compound & case & functional & remark & ΔE_ads per HF vs. the bare slab (exothermic if negative) [eV] \\
\hline
nonpolar o-phase (Pbcn) Hf₀.₅Zr₀.₅O₂ (111) film with 5 layers of metal ions and vacuum on both sides & Miller indices referred to a 4.9 × 5.7 × 5.2 Å cell, alternating Hf and Zr planes, 1 HF adsorbed per 48 Å² cell on each surface & r2SCAN+rVV10 & not checked against measurements; the bare film is only metastable; it may have no barrier to the lower form; only metastable & -2.617 \\
free-standing (010) slab of polar orthorhombic (Pca21) ZrO₂ with 6 cation layers & polar c axis, coverage of 1 HF per 27 Å² on each face & one-shot HSE06 on r2SCAN+rVV10 orbitals and geometries & not checked against measurements; the bare film is only metastable & -2.175 \\